Computed values

[AFQMC on the volume (against r²SCAN)] trigonal ZnMgO2 [P3m1]: volume correction ΔV/V from AFQMC = 0.8 %
[r²SCAN+D4] monoclinic C6F8 [P2_1/c]: ρ_calc = 2.15 g/cm3, E_compound − E_competing phases = 352 meV/atom
[r2SCAN] orthorhombic V3C [C222_1]: mean atomic volume = 11.6 A^3/atom
[PBEsol+DMFT at 600 K with a fixed double counting, paramagnetic] Cu3Ru4O12 [Im-3], double counting: fixed, bands: pbesol, kelvin: 600: DMFT-calculated electronic gap of the paramagnet = 0.0 eV, DMFT mass enhancement = 1.75, γ per formula unit (DMFT) = 63.2 mJ/(mol K²), largest long-time local moment (z component, paramagnetic DMFT) = 0.79 μB, largest instantaneous local magnetic moment along one axis from DMFT = 1.77 μB